DFT results

ordered Hf0.5Zr0.5O2 (P-1), carbon interstitial, ordered alloy
functional: r2SCAN
Bader charge of the C atom (defect charge -2): -0.90 e

zinc-blende ZnSe (F-43m), C on Zn's site
functional: r2SCAN
Bader charge of the C atom (defect charge -1): -0.85 e